First-principles data

Q: What does r2SCAN meta-GGA give for a Sn_Rh× center (site 2 of 2) in Sc₅Rh₄Sn (P4/mmm) (calculated in a cell of 40 atoms)?
A: The mean outward shift of the defect site's first shell of neighbours is 0.113 Å and the largest shift of a host atom is 0.141 Å.

Q: What does DFT (PBEsol) give for a Zn_Al center (next to 6 Al, 4 Co and 4 Cu) in CoNi₂Cu₂Al₅ (P4mm) (on 1 of 20 sublattice sites) (remark: doubtful)?
A: The substitution energy is 0.63 eV.

Q: What does HSE06 hybrid DFT give for Cs₂RbFeF₆(110) (Fm3̄m) (6.5 Å thick)?
A: The theoretical band gap is 5.33 eV.

Q: What does r²SCAN+SOC give for MoRh₄Pt₄ (I4/mmm)?
A: The density of states within about 0.4 eV of the Fermi level is 0.948 states/eV per atom.

Task: estimate the r2SCAN meta-GGA result for SrIrCoB₂(100) (I4̄m2) (5.6 Å thick).
Answer: mean distance to the nearest neighbour 2.222 Å, distance between the film's outermost nuclei 4.184 Å and shortest distance between two atoms 1.956 Å

Task: estimate the PET-MAD-S 1.6 (machine-learned potential) result for a Sr_Ba center (10-fold site) in Ba₂GeBi₂ (C2/m) (on 1 of 12 sublattice sites).
Answer: substitution energy 0.41 eV

Task: estimate the HSE06+D3 result for a sheet of Sb2AsSe2 (C2/m) (1 layer).
Answer: electron affinity 3.37 eV

Q: What does HISS give for TaW3 (P4/mmm)?
A: The density of states within about 0.4 eV of the Fermi level is 0.317 states/eV per atom.

Task: estimate the r²SCAN+D3(BJ)-ATM result for a Si_O center (site 6 of 8) in beta-bismuth niobate (on 1 of 16 sublattice sites).
Answer: substitution energy 7.17 eV

Task: estimate the r2SCAN meta-GGA result for a V_Rb× center (site 1 of 2) in Rb₃LaCl₆ (R3̄) (calculated in a cell of 30 atoms).
Answer: theoretical widest gap near the Fermi level 5.457 eV and theoretical gap between filled and empty levels 0.000 eV

Q: What does DFT (PBEsol) give for a neutral Hf vacancy in HfRu2FeC (P4/mmm) (30-atom cell)?
A: The mean outward shift of the defect site's first shell of neighbours is 0.022 Å and the largest shift of a host atom is 0.072 Å.

Q: What does HSE06 hybrid DFT give for La₂PdAl₂(001) (C2/m) (9.2 Å thick) (remark: doubtful: it includes the strain energy of another functional's geometry)?
A: The surface energy is 1.02 J/m².

Q: What does DFT-LDA give for a 2D sheet of Hf₂TaS₄Se₂ (C2/m) (3 monolayers)?
A: The density of states within about 0.2 eV of the Fermi level is 0.345 states/eV per atom.

Task: estimate the r2SCAN meta-GGA result for an As_P× center (site 5 of 6) in Ga₂Al₂P₃As (P1) (calculated in a cell of 32 atoms).
Answer: mean outward shift of the defect site's first shell of neighbours 0.060 Å and largest shift of a host atom 0.067 Å

Q: What does r2SCAN meta-GGA give for Pd₂Au₅Ag₂(001) (C2/m) (8.1 Å thick)?
A: The work function is 4.81 eV.

Q: What does r2SCAN meta-GGA give for scandium monotelluride(112̄0) (P6₃/mmc) (6.1 Å thick)?
A: The surface energy is 0.72 J/m².

Q: What does LDA (VWN) give for In₂AlP₃ (Pm)?
A: The theoretical widest gap near the Fermi level is 1.038 eV and the theoretical gap between filled and empty levels is 1.038 eV.

Task: estimate the DFT (PBEsol) result for a Hf_Ti center in TiFe₃C (Pm3̄m) (on 1 of 8 sublattice sites).
Answer: density of states within about 0.4 eV of the Fermi level 0.668 states/eV per atom

Task: estimate the SCAN+rVV10 result for Mg₈PSe₇ (Immm) (pair in the close arrangement) (remark: doubtful: it includes the strain energy of another functional's geometry).
Answer: interaction energy of the pair (negative for attraction) -0.709 eV

Q: What does r2SCAN meta-GGA give for a Fe_In center (site 4 of 4) in In₂BAs₃ (P3m1) (on 1 of 16 sublattice sites)?
A: The substitution energy is 0.99 eV.

Q: What does HSE06 hybrid DFT give for a neutral Ag-on-Cu antisite in AgCuAsO4 (I-4) (28-atom cell)?
A: The largest spin moment on one atom is 0.769 μB.

Q: What does SevenNet-0 (machine-learned potential) give for InBiTe₂ (R3m) (remark: without LO-TO splitting)?
A: The highest zone-center phonon frequency is 111 cm⁻¹.

Task: estimate the r2SCAN meta-GGA result for a neutral F interstitial in AlSeO4F (P-1) (28-atom cell).
Answer: net spin moment of the cell 1 μB and largest spin moment on one atom 0.589 μB

Q: What does DFT (PBEsol) give for V₂FeNiSn₂ (I4̄2d)?
A: The volume is 15.9 Å³ per atom.